Q: What does transition-state theory on optB88-vdW//r²SCAN+rVV10 give for trimethylaluminium adsorbed on a full inhibitor layer of butanethiol (bound by BuSH → C4H9S* + ½ H2; 6.1 per nm²) on bare (110) face of tungsten (supercell area of 1.48 nm²) (remark: not checked against measurements; with estimated vibrations)?
A: The log10 of the rate coefficient for molecular desorption in s⁻¹ at 150 °C is 12.2 and the log10 of the rate coefficient for molecular desorption in s⁻¹ at 250 °C is 12.9.

Task: estimate the r²SCAN+rVV10 result for the reaction [C2H3O2]* + HfCp2Me2 → Me* + [C2H3O2]Hf(C5H5)2Me* (HfCp2Me2 = bis(cyclopentadienyl)dimethylhafnium) at a full inhibitor layer of acetic acid (bound by AcOH → C2H3O2* + ½ H2; 6.7 per nm²) on bare (111) face of copper (supercell area of 1.48 nm²) (remark: not checked against measurements; a product has no bond to the surface, and might desorb).
Answer: energy change of reaction from isolated reactants to adsorbed products -0.77 eV

Q: What does optB88-vdW//r²SCAN+rVV10 give for the reaction Si2Cl6 → Si(SiCl3)Cl2* + Cl* at a full inhibitor layer of aniline (bound by aniline → C6H6N* + ½ H2; 4.5 per nm²) on clean TiN (100) facet (supercell area of 1.78 nm²) (remark: not checked against measurements)?
A: The energy change of reaction from isolated reactants to adsorbed products is 0.78 eV.

Q: What does r²SCAN+rVV10 give for the reaction MoO2Cl2 → MoO2Cl* + Cl* at a full inhibitor layer of (dimethylamino)trimethylsilane (bound by SiMe3(NMe2) → SiC5H14N* + ½ H2; 1.9 per nm²) on distorted cubic TaN(100), bare (supercell area of 1.54 nm²) (remark: an unconfirmed saddle; its electronic state is in doubt; the ideal slab's distortion is peculiar to this cell)?
A: The reacting Mo-Cl distance at the transition state is 3.97 Å, the reacting Mo-N distance at the transition state is 1.86 Å and the reacting Cl-Ta distance at the transition state is 2.60 Å.

Task: estimate the transition-state theory on HSE06-D3(BJ)//r²SCAN+rVV10 result for the reaction [C6H6N]* + MoO2Cl2 → Cl* + [C6H6N]MoO2Cl at a full inhibitor layer of aniline (bound by aniline + OH* → C6H6N* + H2O; 3.3 per nm²) on hydroxylated hexagonal La2O3(0001), with 10.0 OH per nm² (1.20 nm² cell, gas at 10 Pa) (remark: not checked against measurements; from a constrained structure, not a true saddle; other bonds change too; the constraint may raise the top; the slab has a lower form; the surface has many forms, and lower ones may exist; with estimated vibrations).
Answer: log10 of the backward rate constant (s⁻¹) at 400 °C 2.5

Q: What does rev-vdW-DF2//r²SCAN+rVV10 give for the reaction [C2H4S2]H* + Ru(EtCp)2 → [C2H4S2]Ru(EtCp)* + EtCpH (Ru(EtCp)2 = bis(ethylcyclopentadienyl)ruthenium) at a full inhibitor layer of 1,2-ethanedithiol (bound by ethanedithiol + NH2* → C2H5S2* + NH3; 3.4 per nm²) on amorphous Si3N4 with 4.3 NH2 and 4.3 NH per nm² (1.16 nm² cell) (remark: not checked against measurements; crowded by its periodic images; its edge-sharing tetrahedra may be unusually reactive; one patch of a glass that a learned potential made; the reference layer relaxed to a lower form; the slab has a lower form)?
A: The E$_{TS}$ − E$_{IS}$, with the adsorbed state as initial state (IS) is 1.64 eV.

Q: What does transition-state theory on r²SCAN+rVV10 give for the reaction [C6H5O]* + MoO2Cl2 → Cl* + [C6H5O]MoO2Cl at a full inhibitor layer of phenol (bound by phenol + OH* → C6H5O* + H2O; 4.1 per nm²) on non-crystalline SiO$_2$ with 4.1 surface OH groups per square nanometer (1.45 nm² supercell, gas pressure 10 Pa) (remark: not checked against measurements; one patch of a glass that a learned potential made; the slab has a lower form; with estimated vibrations)?
A: The k$_B$ T² d ln k/dT for the reaction from the adsorbed state at 400 °C is 2.09 eV, the log10 of the prefactor of the reaction from the adsorbed state in s⁻¹ at 400 °C is 12.4, the common logarithm of the forward reaction rate coefficient (per second, from the adsorbed state) at 400 °C is -3.3, the log10 of the backward rate constant (s⁻¹) at 400 °C is 4.8 and the lg of the reactive collision probability at the surface at 400 °C is -17.1.

Q: What does transition-state theory on HSE06-D3(BJ)//r²SCAN+rVV10 give for the reaction Mo(NMe2)3* + H2 → MoH(NMe2)2* + HNMe2 on amorphous HfO$_2$ (6.7 OH per nm²) with Mo(NMe2)4 chemisorbed at a surface O-H site as O-Mo(NMe2)3* after loss of one dimethylamine molecule (1.19 nm² supercell, gas pressure 10 Pa) (remark: not checked against measurements; one patch of a glass that a learned potential made; the precursor's own reaction is doubtful)?
A: The log10 of the site-normalised net rate (s⁻¹) at 150 °C, parallel reactions not considered is -6.2, the log10 of the site-normalised net rate (s⁻¹) at 250 °C, parallel reactions not considered is -4.5, the log10 of the site-normalised net rate (s⁻¹) at 350 °C, parallel reactions not considered is -3.3 and the log10 of the site-normalised net rate (s⁻¹) at 450 °C, parallel reactions not considered is -2.5.

Q: What does optB88-vdW//r²SCAN+rVV10 give for (tert-butylimido)tris(dimethylamido)tantalum adsorbed on a full inhibitor layer of butanethiol (bound by BuSH → C4H9S* + ½ H2; 5.7 per nm²) on bare Ru(0001) (1.57 nm² cell) (remark: not checked against measurements)?
A: The non-dissociative adsorption energy (negative if bound) is -0.98 eV.

Task: estimate the r²SCAN+rVV10 result for the reaction C8H17S* + H2 → OctSH + H* at a full inhibitor layer of 1-octanethiol (bound by OctSH → C8H17S* + ½ H2; 5.9 per nm²) on bare (110) face of molybdenum (supercell area of 1.54 nm²) (remark: this method missed its lab check on layers' densities and losses; a higher saddle may lie on the way).
Answer: E$_{TS}$ relative to the separated reactants 0.63 eV and highest barrier measured from an on-path minimum 1.81 eV

Q: What does HSE06-D3(BJ)//r²SCAN+rVV10 give for the reaction O-H* + Hf(NMe2)4 → O-Hf(NMe2)3* + HNMe2 (Hf(NMe2)4 = tetrakis(dimethylamido)hafnium) at a full inhibitor layer of (dimethylamino)trimethylsilane (bound by SiMe3(NMe2) + H* → SiC3H9* + C2H7N; 2.8 per nm²), less one molecule per cell, on hydroxylated wz-ZnO(0001) slab with a bridging OH surface density of 5.6 nm⁻² (supercell area of 1.44 nm²) (remark: not checked against measurements; other bonds change too; the polar slab has an unscreened field)?
A: The E$_{TS}$ relative to the separated reactants is -1.26 eV, the E$_{TS}$ − E$_{IS}$, with the adsorbed state as initial state (IS) is 0.59 eV, the change in transition-state energy on inhibition, inhibited minus uninhibited, most favourable site on each surface is 1.81 eV, the energy change of reaction from isolated reactants to adsorbed products is -1.58 eV and the ΔE$_r$ for non-interacting reactants going to non-interacting products is -1.32 eV.

Task: estimate the HSE06-D3(BJ)//r²SCAN+rVV10 result for the reaction O-H* + SiHCl3 → O-SiHCl2* + HCl on amorphous Al2O3 with 7.2 OH per nm² (1.11 nm² cell) (remark: r2SCAN+rVV10 missed its lab check on barriers; a lower path may exist; an adduct forms first, over the path's highest saddle; one patch of a glass that a learned potential made; other bonds change too; the slab has a lower form).
Answer: transition-state energy (relative to the separated reactants, after an earlier step) -1.03 eV